Computed values

| Formula | Theory | CBM energy minus n-type Fermi-level pinning energy [eV] | EF − EV at the p-type doping limit [eV] |
|---|---|---|---|
| defect chalcopyrite zinc gallium selenide | the study of doping limits (r2SCAN+rVV10, against HSE06's band edges) | 0.52 | 0.64 |